Computed values

amorphous In-Ga-Zn oxide (In:Ga:Zn = 1:4:1), metal with a share of the trapped electrons at interstitial H (charge -1; with two electrons trapped on metals) | LAK ΔSCF on r²SCAN geometries (remark: not checked against measurements; a learned potential made the glass; some sites may ionize in a larger cell; most sites include a lasting rearrangement of the glass; most sites are probably less stable than at charge +1) | 1σ of the Ga 2p CLS (N = 17 sites with Ga as that atom): 0.33 eV